Computed values

When YBiIrO₅ (P1̄) is calculated with r2SCAN+rVV10, the ρ is 9.16 g/cm3, the E_hull (compound itself excluded from the hull) is 33 meV per atom and the atomization energy per atom is 5.60 eV atom⁻¹.

When the (210) surface of HBO2 (Pca21) is calculated with r2SCAN meta-GGA, the IP is 8.54 eV.